* IrPd in P4/mmm, 1 + 1 superlattice: PBEsol volumetric mass density 17.42 g/cm^3, average nearest-neighbor distance ⟨dNN⟩ 2.715 Å, lattice constant a 2.715 Å, unit-cell edge length c 3.860 Å, average distance from Pd to its 12 nearest neighbors 2.720 Å, average distance from Ir to its 12 nearest neighbors 2.720 Å
* BiSbSeTe2, sheet: HSE06@PBE (remark: doubtful) E_vac − E_VBM 5.71 eV
* MoTeSe in R3m: LDA (VWN) electron effective mass m* 0.49 mₑ
* Sn₂AuSb₂ in Aea2, (1,1) superlattice: r²SCAN+rVV10 (remark: doubtful) D(E) averaged from about 0.4 eV below to about 0.4 eV above EF 0.460 states/eV per atom